First-principles data

Crystal & Symmetry & Case & Method & Absolute Seebeck coefficient S(T = 900 K) at doping level N = 1e+18 cm⁻³ [uV/K] & Absolute Seebeck coefficient S(T = 900 K) at doping level N = 1e+19 cm⁻³ [uV/K] & Absolute Seebeck coefficient S(T = 900 K) at doping level N = 1e+20 cm⁻³ [uV/K] & Absolute Seebeck coefficient S(T = 900 K) at doping level N = 1e+21 cm⁻³ [uV/K] \\
\hline
tetragonal bismuth oxyiodide & - & hole transport & HSE06+SOC & 807 & 609 & 411 & 216 \\
Zn₄P₆N₁₂S & I-43m, cubic & electrons in the conduction band & r2SCAN+SOC & -644 & -447 & -260 & -132 \\
strontianite (strontium carbonate) & Pnma, orthorhombic & hole transport & r2SCAN+SOC & 807 & 608 & 410 & 212 \\
La₂O₃ (lanthanum oxide) & R-3c, rhombohedral & hole transport & HSE06+SOC & 834 & 635 & 437 & 239 \\